Simulation summary

We ran r²SCAN on TiV2Mo in P4/mmm and found that its NN V–Mo separation is 2.63 Å and its NN Ti–V separation is 2.75 Å.
We ran r²SCAN on tetragonal Co₈NiSi₄B₂ in I-42m and found that its unsigned quadrupole coupling constant (QCC) of Ni is 15.8 MHz, its highest zero-field quadrupole resonance frequency of the Ni nuclei is 7.88 MHz, its zz component of the Si electric-field-gradient tensor in its principal axis system is 3.90 ×10²¹ V/m², its silicon electric field gradient (EFG) asymmetry parameter is 0.34, its zz component of the B electric-field-gradient tensor in its principal axis system is 0.72 ×10²¹ V/m² and its boron electric field gradient (EFG) asymmetry parameter is 0.49.
We ran r²SCAN + spin-orbit coupling on cubic CeNH in F-43m and found that its valence-band spin splitting Δ_v is 190 meV and its magnitude of the conduction-band spin splitting is 4 meV.
When Zr3Au4 in I4/mmm is calculated with r²SCAN, the orbital-resolved DOS at E_F for Zr 4d (eV⁻¹ per Zr atom) is 0.68 and the orbital-resolved DOS at E_F for Au 5d (eV⁻¹ per Au atom) is 0.060.
When C20H34N4O8Pd in P-1 is calculated with r²SCAN+rVV10, the NN H–C separation is 1.09 Å, the NN N–O separation is 1.23 Å, the NN C–O separation is 1.26 Å, the NN N–C separation is 1.33 Å and the NN Pd–O separation is 2.01 Å.
We ran r²SCAN on tetragonal V₅W₂Mo intermetallic in I4/mmm and found that its V 3d PDOS per atom integrated over occupied states is 3.9, its centroid of the occupied V 3d PDOS (E_F = 0) is -1.50 eV, its W 5d PDOS per atom integrated over occupied states is 5.1, its centroid of the occupied W 5d PDOS (E_F = 0) is -2.23 eV, its Mo 4d PDOS per atom integrated over occupied states is 5.4 and its centroid of the occupied Mo 4d PDOS (E_F = 0) is -2.09 eV.
We ran r²SCAN on orthorhombic Mg₂AuZn intermetallic in Cmcm and found that its total DOS at the Fermi energy calculated with SOC is 0.24 per eV per atom.
When orthorhombic Nd₂MoTe₃O₁₂ in Pnma is calculated with r²SCAN+rVV10, the Te 5p PDOS per atom integrated over occupied states is 1.9, the VBM-referenced center of mass of the occupied Te 5p partial DOS is -4.08 eV, the O 2p PDOS per atom integrated over occupied states is 4.9 and the VBM-referenced center of mass of the occupied O 2p partial DOS is -2.49 eV.
When tetragonal sodium palladium hydride (NaPdH₂) in P4/mmm is calculated with r²SCAN, the bare plasma frequency ω_pl is 5.91 eV, the Fermi velocity v_F (rms) is 10.7 ×10⁵ m/s, the resistivity–mean free path product (ρλ) is 15.6 ×10⁻¹⁶ Ω m², the lowest free-carrier plasma energy is 3.77 eV, the plasma frequency along the direction where it is highest is 6.73 eV and the ρλ along the most favorable axis is 12.6 ×10⁻¹⁶ Ω m².
When trigonal cadmium cobalt plutonium oxide (CdCoPuO₆) in P-31c is calculated with r²SCAN+U, the formation energy relative to the convex hull is 122 meV atom⁻¹ and the density ρ is 7.70 g/cm^3.
We ran r²SCAN on monoclinic iron silicide (Fe₆Si₅) in C2/m and found that its formation energy per atom is -0.2 eV/atom.
We ran HSE on triclinic Ni₃OF₅ in P1 and found that its theoretical band gap is 2.8 eV.